Computed values

Within RPBE//rev-vdW-DF2, the reaction Co(Me-amd)2(g) + 1/2 (CH3)2NNH2(g) → Co(s) + 9/2 C2H4(g) + 11/6 N2(g) + 4/3 NH3(g) (Me-amd: N,N'-dimethylacetamidinate) (remark: this method missed its lab check, putting depositions too far uphill) is found to have a reaction energy without zero-point or thermal corrections of -0.34 eV, a Gibbs free energy change at 200 °C for gaseous reactants and products each at 1 bar of -5.10 eV, a Gibbs free energy change at 300 °C for gaseous reactants and products each at 1 bar of -5.99 eV and a Gibbs free energy change at 400 °C for gaseous reactants and products each at 1 bar of -6.87 eV. the deposition of TiSi2(s) from TiI4(g) and 4 SiH3CH3(g), releasing 2 SiI2(g), 4 H2(g) and 4 CH4(g) was studied in RPBE//rev-vdW-DF2 (remark: this method missed its lab check, putting depositions too far uphill), where its reaction energy without zero-point or thermal corrections equals 1.45 eV, its Gibbs free energy change at 200 °C for gaseous reactants and products each at 1 bar equals -1.25 eV, its Gibbs free energy change at 300 °C for gaseous reactants and products each at 1 bar equals -1.80 eV and its Gibbs free energy change at 400 °C for gaseous reactants and products each at 1 bar equals -2.36 eV. Within RPBE//rev-vdW-DF2, the reaction 2 MoOCl4(g) + 3 SiH4(g) → Mo(s) + MoO2Cl2(g) + 3 SiCl2(g) + 6 H2(g) (remark: this method missed its lab check, putting depositions too far uphill) is found to have a reaction energy without zero-point or thermal corrections of 0.37 eV, a Gibbs free energy change at 200 °C for gaseous reactants and products each at 1 bar of -3.17 eV, a Gibbs free energy change at 300 °C for gaseous reactants and products each at 1 bar of -3.84 eV and a Gibbs free energy change at 400 °C for gaseous reactants and products each at 1 bar of -4.52 eV. Within r²SCAN+rVV10//rev-vdW-DF2, the reaction Ni(EtCp)2(g) + 2 CH3OH(g) → Ni(s) + 2 HCHO(g) + 7 C2H2(g) + 4 H2(g) (remark: this method missed its lab check, putting depositions too far uphill) is found to have a reaction energy without zero-point or thermal corrections of 20.41 eV, a Gibbs free energy change at 200 °C for gaseous reactants and products each at 1 bar of 11.69 eV, a Gibbs free energy change at 300 °C for gaseous reactants and products each at 1 bar of 10.21 eV and a Gibbs free energy change at 400 °C for gaseous reactants and products each at 1 bar of 8.71 eV.